DFT results

Li₆TlIn₃ (No. 11)
functional: G0W0@r2SCAN
τ_e at 2 eV (G₀W₀): 7.5 fs
electron IMFP at 2 eV (G0W0): 5.4 nm
electron IMFP at 5 eV (G0W0): 1.3 nm
τ_h at 2 eV (G₀W₀): 4.7 fs
hot-hole inelastic mean free path λ_h at 2 eV from one-shot GW: 2.4 nm

ordered In₀.₇₅Ga₀.₂₅Bi (No. 215)
functional: G0W0@r2SCAN
τ_e at 2 eV (G₀W₀): 9.1 fs
electron IMFP at 2 eV (G0W0): 5.6 nm
electron IMFP at 5 eV (G0W0): 1.32 nm
τ_h at 2 eV (G₀W₀): 3.9 fs
hot-hole inelastic mean free path λ_h at 2 eV from one-shot GW: 2.2 nm